First-principles data

| Compound | Symmetry | Case | Functional | Remark | Result |
|---|---|---|---|---|---|
| L12 InPt₃ | - | Ca on the In site, 1 in 8 | LDA (VWN) | - | density of states within about 0.4 eV of the Fermi level 0.722 states/eV per atom |
| NaBa2Ta3O9 | P-3m1 | S substituting for O (4-fold site), 1 in 18 | r²SCAN | - | density of states within about 0.4 eV of the Fermi level 0.211 states/eV per atom |
| Bi₂CuPd₉ | P4/mmm, no. 123 | In on the Pd site (site 4 of 4), 1 in 18 | PBEsol | - | density of states within about 0.4 eV of the Fermi level 0.433 states/eV per atom |
| Zn₆ScY | P4/mmm, no. 123 | neutral antisite Y on the Sc sublattice, 32-atom cell | HSE06 | - | density of states within about 0.4 eV of the Fermi level 0.249 states/eV per atom |
| Fe₂TiSr₃O₉ | P3̄m1, no. 164 | Ni on the Fe site, 1 in 6 | PBEsol | - | density of states within about 0.4 eV of the Fermi level 0.243 states/eV per atom; spin polarisation near the Fermi level -20.41 %; net spin moment of the cell 17.09 μB; largest spin moment on one atom 2.437 μB |
| Cr₃V | P4/mmm, no. 123 | - | SG4 | - | density of states within about 0.4 eV of the Fermi level 0.628 states/eV per atom |
| 4H-NbSe2 | P-6m2 | - | r2SCAN+D3(BJ) | - | density of states within about 0.4 eV of the Fermi level 0.709 states/eV per atom |
| Ni₄Ti₃ | R3̄, no. 148 | - | r2SCAN+SOC | - | density of states within about 0.4 eV of the Fermi level 0.780 states/eV per atom |
| FeIr9Rh2 | P4/mmm | Cu substituting for Rh, 1 in 8 | r²SCAN | - | density of states within about 0.4 eV of the Fermi level 0.998 states/eV per atom; spin polarisation near the Fermi level 8.60 %; largest spin moment on one atom 3.272 μB |
| In₃RuBa | Pm3̄m, no. 221 | neutral In monovacancy, 40-atom cell | HSE12s | - | density of states within about 0.4 eV of the Fermi level 0.533 states/eV per atom |
| W₂N₃ | - | S on the N site (3-fold site) in a sheet, 1 in 21 | PBEsol | - | density of states within about 0.4 eV of the Fermi level 0.341 states/eV per atom |
| Ga₂Mo₂C | P6₃/mmc, no. 194 | Fe on the Mo site, 1 in 16 | PBEsol | - | density of states within about 0.4 eV of the Fermi level 0.432 states/eV per atom; spin polarisation near the Fermi level -0.71 %; net spin moment of the cell 1.577 μB; largest spin moment on one atom 1.589 μB |
| CoFe₇ | P4/mmm, no. 123 | Ru on the Fe site (site 1 of 4), 1 in 28 | LDA | - | density of states within about 0.4 eV of the Fermi level 1.014 states/eV per atom; spin polarisation near the Fermi level 10.10 %; net spin moment of the cell 68.03 μB; largest spin moment on one atom 2.284 μB |
| Pt₂SrB | P3₂12, no. 153 | - | PBEsol | - | density of states within about 0.4 eV of the Fermi level 0.362 states/eV per atom |
| Mn4As6S3 | R3m | - | LDA | doubtful: the average over energy may be far from the value at the Fermi level itself, and can even change the other way | density of states within about 0.4 eV of the Fermi level 0.359 states/eV per atom |
| Ni₁₁CoFe₄ | C2/m, no. 12 | - | GAM | - | density of states within about 0.4 eV of the Fermi level 0.752 states/eV per atom; spin polarisation near the Fermi level -63.52 %; largest spin moment on one atom 3.039 μB |
| InY₄Se₃ | I4/mmm, no. 139 | - | HSE06 | - | density of states within about 0.4 eV of the Fermi level 0.259 states/eV per atom |
| Al₃Au₈ | R3̄c, no. 167 | Pb on the Al site (site 3 of 3), 1 in 12 | optB86b-vdW | - | density of states within about 0.4 eV of the Fermi level 0.221 states/eV per atom |
| SnRu₃Sc₂ | P3̄m1, no. 164 | Fe on the Ru site (next to 6 Sc and 2 Sn), 1 in 18 | HSE06 | - | density of states within about 0.4 eV of the Fermi level 0.396 states/eV per atom; spin polarisation near the Fermi level -1.89 %; net spin moment of the cell 2.471 μB; largest spin moment on one atom 3.167 μB |
| W₆TaTi | P4/mmm, no. 123 | - | HSE06 | - | density of states within about 0.4 eV of the Fermi level 0.509 states/eV per atom |
| CoZrGe | Pnma, no. 62 | - | r2SCAN+rVV10 | - | density of states within about 0.4 eV of the Fermi level 0.664 states/eV per atom |
| Ni₃Mg₂As | R3̄m, no. 166 | - | PBEsol | - | density of states within about 0.4 eV of the Fermi level 0.497 states/eV per atom |
| GaTi₃CN | P3̄m1, no. 164 | - | LDA | - | density of states within about 0.4 eV of the Fermi level 0.407 states/eV per atom |
| TiB | Pnma | Pb substituting for Ti, 25% Pb | mBEEF | - | density of states within about 0.4 eV of the Fermi level 0.325 states/eV per atom |